Calculations on NbGe2 (Pnma) with MACE-MPA-0 (machine-learned potential) yield an average volume per atom of 17.2 Å³/atom.

Calculations on GeSn11 (P31m) with HSE yield a computed energy gap of 0.00 eV.

With GGA-PBEsol, we obtain for Pd12In2AlGa (I4/mmm, No. 139) (on the lattice of Ni12In2AlGa) an average nearest-neighbor distance ⟨dNN⟩ of 2.512 Å and a mean bond length between the Pd site and its 12 nearest neighbours of 2.550 Å.

Calculations on Cu3AsSe4 (P-43m, No. 215) with r²SCAN yield a lattice parameter a of 5.557 Å, a calculated density of 5.625 g/cm³, an average nearest-neighbor distance ⟨dNN⟩ of 2.395 Å, a distance from arsenic to the closest atom in its first coordination shell of 2.482 Å and a maximum distance from As to its first-shell neighbors of 2.482 Å. As measured, Cu3AsSe4 (I-42m) has a density of 5.61 g/cm³.

Calculations on ZnMg2S2Se (C2, No. 5) with r²SCAN yield a formation enthalpy of -1.28 eV atom⁻¹.

With HSE, we obtain for Nb3W3Mo2 (Cmm2) (+3% uniaxial strain along [100], other dimensions held) a density of states within about 0.2 eV of the Fermi energy of 0.517 states/eV per atom.

Calculations on IrCo3 (Imm2, No. 44) (-0.8% biaxial strain in the (001) plane) with PBEsol+DMFT yield a maximum long-time d-shell magnetic moment in the paramagnetic phase of 0.616 μ_B, a largest equal-time local magnetic moment of any d shell of 1.587 μ_B and a mass enhancement m*/m of 1.890.

With HSE, we obtain for RbKCu2C4 (P-4m2) (at 6 GPa) an average volume per atom of 19.2 Å³/atom.

Calculations on 2H-NbSe2 (P63/mmc, No. 194) (+2% uniaxial strain along [11-20]) with HSE06+D3(BJ) yield a density of states within about 0.2 eV of the Fermi energy of 0.733 states/eV per atom, an E(ε) − E(0) of 2.874 meV/atom and a stress along the uniaxial loading direction (positive for tension) of 2.631 GPa.

Calculations on Ag9Au (Pmmm, No. 47) with GGA-PBEsol (remark: doubtful: the k-mesh, or the interpolation on it, may be too coarse) yield a density of states within about 0.2 eV of the Fermi energy of 0.261 states/eV per atom.

With r²SCAN+D3(BJ), we obtain for Ga3AlSe3S (P3m1, No. 156) (+0.75% biaxial strain in the (0001) plane) a computed energy gap of 1.34 eV.

With r²SCAN, we obtain for Cr3Ir (Pm-3n) (+3% biaxial strain in the (001) plane) (remark: doubtful) an average nearest-neighbor distance ⟨dNN⟩ of 2.338 Å and an ε⊥ (normal to the (001) plane) of -2.349 %.

Calculations on AgZnBi (C2/m) with HSE yield a computed energy gap of 0.00 eV.

Calculations on Ta4CrW3N4 (I4mm, No. 107) (+3% biaxial strain in the (001) plane) with HISS yield a computed energy gap of 0.00 eV.

Calculations on FeIr2Zn (R-3m, No. 166) (spins tetrahedral) with HSE yield a computed energy gap of 0.00 eV.

With OFR2, we obtain for Cs2CrF4 (I4/mmm, No. 139) (remark: not the ground state; doubtful) an electron effective mass m* of 2.55 m_e.

Calculations on Cr2Ni2C (R-3m, No. 166) with vdW-DF2 yield an average volume per atom of 11.1 Å³/atom.

With LDA, we obtain for Tl2FeFCl3 (Immm, No. 71) (remark: not the ground state) a density of states within about 0.2 eV of the Fermi energy of 0.688 states/eV per atom, a DOS spin polarization near EF of -100 % and a max. atomic spin moment ms of 3.538 μ_B.

Calculations on Sr2Zn4Ga3Sn (P-4m2, No. 115) (at 6 GPa) with r²SCAN yield a lattice parameter a of 4.238 Å, a c-axis length of 10.78 Å, a calculated density of 6.560 g/cm³, an average nearest-neighbor distance ⟨dNN⟩ of 2.652 Å, a distance from zinc to the closest atom in its first coordination shell of 2.429 Å and a maximum distance from Zn to its first-shell neighbors of 2.656 Å.

With r²SCAN, we obtain for V2PtAuNi8 (P-4m2, No. 115) (remark: doubtful: it includes the strain energy of another functional's geometry) a formation enthalpy of -0.11 eV atom⁻¹.

With DSH, we obtain for SrMg2Sb2O8 (P-3, No. 147) a computed energy gap of 6.34 eV.

Calculations on SiGeO4 (I-4, No. 82) with HSE (remark: doubtful: two programs disagree under PBEsol) yield a Poisson's ratio (Hill) of 0.129.

With HSE, we obtain for PdTe2 (P-3m1, No. 164) (+2.25% shear strain between [0001] and [1-100]) a density of states within about 0.2 eV of the Fermi energy of 0.371 states/eV per atom, an average Fermi velocity of 6.650 10⁵ m/s, an E(ε) − E(0) of 1.265 meV/atom and a shear component of the stress tensor of 0.656 GPa.

Calculations on BaSrHgPb (F-43m, No. 216) with HSE yield a computed smallest valence-to-conduction band gap at the same k-point of 0.667 eV.

With HSE, we obtain for Ba4CaO5 (I4/m, No. 87) a computed smallest valence-to-conduction band gap at the same k-point of 3.548 eV.

Calculations on Ag2ZnSiSe2Te2 (C2, No. 5) (-2% uniaxial strain along [100]) with GGA-PBEsol (remark: doubtful: the gap is so narrow that the bands may be inverted) yield an electron effective mass m* of 0.06 m_e.

With GGA-PBEsol, we obtain for CrCo2 (Pnma, No. 62) (on the lattice of CrRh2) (remark: doubtful: the cells may be in different spin or electronic states, so their differences needn't come from the stated change) a density of states within about 0.4 eV of the Fermi energy of 1.387 states/eV per atom, a G_Hill of 69.96 GPa and an isotropic Young's modulus in the Voigt–Reuss–Hill (VRH) scheme of 78.62 GPa.

Calculations on Cs2LiCoF6 (P-3m1, No. 164) with AM05 yield a max. atomic spin moment ms of 2.969 μ_B.

With r²SCAN+D3(BJ), we obtain for Zr3S2Se4 (P3m1) a formation enthalpy of -1.67 eV atom⁻¹.

With LDA, we obtain for ZrAgAl (P-62m, No. 189) a formation enthalpy of -0.31 eV atom⁻¹.

Calculations on VMoRh10 (Imm2, No. 44) with SevenNet-0 (machine-learned potential) yield a formation enthalpy of -0.20 eV atom⁻¹.

Calculations on Sr2HfNbSe6 (P4/mmm, No. 123) with r²SCAN yield a formation enthalpy of -1.46 eV atom⁻¹.